compound; symmetry; case; functional; remark; net spin moment of the cell [μB]; largest spin moment on one atom [μB]
Sn2HfSiO8; I-4m2, #119; V_{Sn}^0 center (8-fold site), simulation box of 48 atoms; r2SCAN-L; -; 4; 0.385
BiFeO3; R-3; Zn substituting for Bi, 1 in 8; DFT-PBEsol; -; 1; 3.677
Bi2Na2KRb3; P3m1, #156; Se_{Bi} center (site 1 of 2), 1 out of 8; DFT-PBEsol; doubtful; 0.232; 0.009
WMoS3Se; P-3m1; I substituting for Se, 1 in 6; DFT (LDA); doubtful; 0.002; 0.000